DFT results

Crystal, Symmetry, Case, Method, Remark, Result
"freestanding Hf0.5Zr0.5O2 membrane with (100) faces and 2 cation layers, derived from the centrosymmetric Pbcn polymorph", -, "indices based on a 4.9 × 5.7 × 5.2 Å unit cell, layered Hf/Zr ordering, bare surfaces", r2SCAN+rVV10, not checked against measurements, ΔE_bulk of the parent phase relative to the m-phase (P21/c) 131.9 meV per cation
NH2OH + Si(OH)3(OSiH3) → Si(OH)3(ONH2) + SiH3(OH) (in water), -, "undissociated species, c = 1 mol/L, pure H2O as implicit solvent only", r2SCAN-D4/SMD//B3LYP-D4, checked against only a few measurements, ΔG at 25 °C 17.8 kJ mol⁻¹
H2 adsorbed on Mo(110) precovered with 2.9 (CH3)3CN per nm², -, 1.75 nm² cell, optB88-vdW//rev-vdW-DF2, the same calculation in rev-vdW-DF2 missed its lab check on clean surfaces; an adsorbed state may be short-lived; it may split as it lands, adsorption energy (negative values indicate binding) -0.33 eV
1L-MoSe2 on polar 1L-Ga2Se3 (α-In2Se3 type), -, "2×2 MoSe2 on the tetrahedral side of a √3×√3 polar layer strained to match, 30° twist, P toward MoSe2", r2SCAN+rVV10, not checked against measurements, interlayer adhesion energy 14.74 meV/Å^2; van der Waals gap (distance between facing atomic planes) 3.550 Å; electric potential of the vacuum above relative to the vacuum below 1.191 V; 2D electron density gained by MoSe2 from the polar layer 1.51 ×10¹² cm⁻²
Ir(111) with one fcc-bound O atom per four top-layer Ir atoms (2×2 periodicity), -, "surface Ir atom (bonded to O and 9 Ir, and to Sn of the adsorbate; 1.2 Å below the adsorbate-free surface's top heavy atom) beside intact adsorbed Sn(NMe2)4, surface concentration Γ = 0.98 nm⁻²", r2SCAN ΔSCF on r2SCAN+rVV10 geometries, "its lab check passed, but had no case like this; partly dissociated, with a bond stretched by over 18%", Ir 4f7/2 XPS peak position on a Fermi-referenced binding-energy scale calibrated with one measured line 60.76 eV; ΔBE(Ir 4f7/2) vs. the substrate peak -0.05 eV; Ir 4f7/2 initial-state shift vs. the substrate line -0.19 eV; final-state (screening) contribution to the Ir 4f7/2 binding energy shift from the substrate line 0.14 eV
the gas-phase dissociative ionization e⁻ + Rh(acac)(CO) → Rh(acac) + CO⁺ + 2 e⁻, -, acac: acetylacetonato, PBE0-D3(BJ)//ωB97X-D3(BJ), not checked against measurements; a ground state's spin is unsure, thermodynamic energy threshold E_thr at 0 K 16.37 eV
zinc-blende InAs, F-43m, "interstitial Ta, in the growth that favours it most, with chemical potentials relative to the elements of -0.6 eV for Ta", r2SCAN+rVV10 with HSE06 band edges + a hydrogenic model with r2SCAN's band mass, a lower state may be missing; not checked against measurements, defect formation energy at the valence band maximum (q = +2) 3.31 eV; defect formation energy at the valence band maximum (q = +1) 3.72 eV; defect formation energy at the valence band maximum (q = 0) 4.15 eV
Mo2N, #141, Mn substitutional on Mo, optB86b-vdW on r2SCAN geometries, "not checked against measurements; the host's order may not be its lowest; the perfect host can distort, which makes this less sure; may not be converged with the cell's size", dissolution energy of Mn with elemental bulk Mn and Mo as reference states -0.06 eV
corundum (Al2O3), -, "Mg–H complex (Mg_{Al}–H_{i}), charge -1, spin 1/2, about C3 symmetry, nucleus: Al with 6 O at 1.83 to 2.02 Å, 3.65 Å from the atom with the most spin, mean of 3 alike", r2SCAN on HSE06 geometries, this charge is never the stable one, ²⁷Al quadrupolar coupling constant 2.13 MHz; N↑ − N↓ in the atom's Voronoi cell 0.001 electrons
normal spinel MgAl2O4, -, Fe substitutional on Mg, DD-RSH-CAM, the carriers may be the host's own; a charge may not be stable; a further charge may be stable; this method missed its lab check, upper limit of the stable charge-state range 4 e
epitaxial Re film lattice-matched in plane to single-layer MoS2, -, -, r2SCAN+rVV10, this method missed its lab check on wetting, "energy per atom to add ML 1, referenced to strain-free bulk metal (negative if wetting) 3.71 eV; layer-resolved formation energy per atom, ML 2, relative to unstrained bulk metal -0.24 eV; layer-resolved formation energy per atom, ML 3, relative to unstrained bulk metal 1.02 eV; change in surface energy on adding the first monolayer, relative to the bulk metal 6.82 J m-2; average energy per atom to desorb the whole first monolayer as free atoms 4.25 eV"
the gas-phase dissociative electron attachment e⁻ + SnMe(OMe)2 → Sn(OMe)2 + CH3⁻, -, -, r2SCAN-D4//ωB97X-D3(BJ), not checked against measurements, thermodynamic energy threshold E_thr at 0 K 0.87 eV
zinc-blende Ge0.5Si0.5, -, K substitutional on Ge, hybrid DFT (HSE06), -, "minimum K–Si interatomic distance in charge state -1 2.77 Å; off-center distance of the K dopant, charge state -1 1.38 Å"
(110) MgF2 surface, -, "ligand transfer F* + BCl3 → Cl* + BFCl2, which hands Cl to a top Mg atom (originally bonded to 5 F), surface unit cell of 1.58 nm²", r2SCAN+rVV10, this method missed its lab check on barriers; a higher saddle may lie on the way; no saddle was found; the ligand ends on another atom, "highest overall barrier between any state and a later state, with the desorption step counted 0.58 eV"
amorphous InGaZnO4, -, "O atom (bonded to 2 In, 1 Ga and 1 Zn; 3.54 Å from the defect) at interstitial H (charge -1; as H on metal; nearest metals Ga at 1.7 Å, Zn at 1.7 Å, Zn at 2.8 Å, Ga at 3.1 Å and Zn at 3.2 Å)", LAK on r2SCAN geometries, such values missed their lab check; a learned potential made the glass; usually not the lowest form at this charge, electric quadrupole coupling constant C_Q of the O-17 nucleus 2.85 MHz
gas-phase reaction Sn(tBu)(NMe2)3 → Sn(NMe2)3 + tBu, -, -, ωB97M(2)//PBE0-D3(BJ), -, "bond dissociation enthalpy, ΔH_298 229.3 kJ mol⁻¹"